ordered HfGa0.5Al0.5(010) in P21/c
functional: r2SCAN
work function: 4.64 eV

In4SnBi4(001) in I4/m
functional: r²SCAN+rVV10
work function: 4.23 eV

dizirconium silicide(312) in I4/mcm
functional: r2SCAN
work function: 3.69 eV

Ca2CrO4(101) in Pbam
functional: r2SCAN
work function: 2.79 eV

ScHf8TiN12(001) in P-1
functional: r2SCAN
work function: 3.63 eV

Cu2PtGa(110) in P4/mmm
functional: r²SCAN+rVV10
work function: 4.97 eV

SrRhAl4 in Cmcm, (011) surface
functional: r2SCAN
work function: 3.44 eV

ZrIrSi(101) in Pnma
functional: PBEsol
work function: 3.73 eV

ordered Hf0.5Ti0.5WC2(10-12) in P-3m1
functional: r2SCAN
work function: 4.81 eV

La3NiBi(101) in Pnma
functional: r2SCAN
work function: 2.82 eV

CsTh2Te3(001) in P4/mmm
functional: r2SCAN
work function: 1.66 eV

TaNiBe(111) in P4/nmm
functional: r2SCAN
work function: 4.45 eV

Ti5Fe2Ru8Sn2Si3 in C2/m, (22-3) surface, no spin
functional: r²SCAN+rVV10
work function: 4.46 eV

Mg2FeIr2(001) in I4/mmm
functional: r2SCAN
work function: 2.77 eV

ZrWSi in P4/nmm, (001) surface
functional: r2SCAN
work function: 2.97 eV

Ti6Ru6OsAl(3-2-12) in R-3
functional: r2SCAN
work function: 4.60 eV

Zr5RuN3(111) in P4/mmm
functional: r2SCAN
work function: 3.18 eV

ZrZnSi(210) in Pnma
functional: r2SCAN
work function: 4.23 eV

YFe3Si2(10-11) in P6/mmm
functional: r2SCAN
work function: 4.22 eV

Sc4Bi2O(001) in I4/mmm
functional: r2SCAN
work function: 2.89 eV

C15 ZrZn2(211) in Fd-3m
functional: r2SCAN
work function: 3.96 eV

ordered SnSb0.5As0.5(01-15) in R-3m
functional: r²SCAN+rVV10
work function: 4.31 eV

MnAlSi(100) in P4/nmm
functional: r2SCAN
work function: 4.73 eV

Pt5Si4(231) in I4/m
functional: r2SCAN
work function: 5.05 eV

Nb5Ge3B in P63/mcm, (10-10) surface
functional: r2SCAN
work function: 4.59 eV

CaCo2Pt2(110) in I4/mmm
functional: r2SCAN
work function: 3.98 eV

Mn3ZnB4(111) in Pmmm
functional: PBEsol
work function: 5.07 eV

FeCr3N2 in P4/nmm, (001) surface
functional: r2SCAN
work function: 3.35 eV

AlB2-type MgB2 in P6/mmm, (10-12) surface
functional: r²SCAN+rVV10
work function: 3.59 eV

Pt2B(20-21) in P-3m1
functional: r²SCAN+rVV10
work function: 5.44 eV

Zr8Ru2N5(0001) in P-3m1
functional: r2SCAN
work function: 4.23 eV

KRh3O6(001) in Cmcm
functional: r2SCAN
work function: 2.90 eV